Computed values

tetragonal Cu4Zn5 (space group No. 139) by HSEsol -> average DOS within approximately ±0.2 eV of the Fermi level 0.179 states/eV per atom
BaPdSnSi2 (space group I4mm), +3% shear strain between [001] and [110] by LAK -> average DOS within approximately ±0.2 eV of the Fermi level 0.346 states/eV per atom
tetragonal Hf4InRh (space group No. 123), +1.2% equibiaxial strain in (001) by r2SCAN+rVV10 -> average DOS within approximately ±0.2 eV of the Fermi level 0.599 states/eV per atom
tetragonal AlHfIr2Y (space group No. 119), with the lattice vectors of YTiIr2Al by AM05 -> average DOS within approximately ±0.2 eV of the Fermi level 0.647 states/eV per atom